H_i defect in amorphous In-Ga oxide, cation ratio In:Ga = 1:1, 180-atom supercell, sample 7, EF at the CBM, referenced to ½H2 by HISS (remark: a learned potential made the glass; not checked against measurements) → lowest formation energy over sites at charge -1, considering only hydride configurations at -1 0.47 eV
interstitial H in amorphous In-Si oxide (In:Si = 5:1), 155-atom sample no. 4, Fermi level at the conduction band minimum, against ½H2 by DD-PBE0 (remark: a learned potential made the glass; not checked against measurements) → E_f at the most stable site (q = +1) -0.89 eV, lowest formation energy over sites at charge -1, considering only hydride configurations at -1 0.41 eV
interstitial H in amorphous In-Ga-Sn-O with an In:Ga:Sn atomic ratio of 4:1:1, 155-atom supercell, sample 3, EF at the CBM, referenced to ½H2 by HSE06 (relaxed in HSE06) (remark: a learned potential made the glass; not checked against measurements) → E_f at the most stable site (q = +1) -1.45 eV, lowest formation energy over sites at charge -1, considering only hydride configurations at -1 1.16 eV
H_i defect in amorphous In-Sn oxide, cation ratio In:Sn = 9:1, 153-atom supercell, sample 4, EF at the CBM, referenced to ½H2 by HSE06 (relaxed in HSE06) (remark: a learned potential made the glass; not checked against measurements) → E_f at the most stable site (q = +1) -1.37 eV, lowest formation energy over sites at charge -1, considering only hydride configurations at -1 1.26 eV